Computed values

compound  space group  case  functional  result
Nb5W2  R-3m  -  PET-MAD-S 1.6 (machine-learned potential)  Voigt–Reuss–Hill shear modulus 34.86 GPa; VRH Young's modulus 96.74 GPa; elastic modulus C11 191.5 GPa; elastic modulus C12 121.6 GPa; elastic modulus C13 120.4 GPa; elastic modulus C33 185.6 GPa
Nb2CrFe3  P63/mmc, #194  +1.2% uniaxial strain along [0001]  PET-OMat-S (machine-learned potential)  average volume per atom 13 Å3/atom